Task: estimate the r2SCAN+rVV10 result for Ge(BF4)2 (C2/m).
Answer: volume 11 Å³/atom

Q: What does r2SCAN+U give for Bi₂MnF₈ (C2/m)?
A: The unsigned on-site spin magnetic moment (Mn, w/ SOC) is 4.35 μ_B.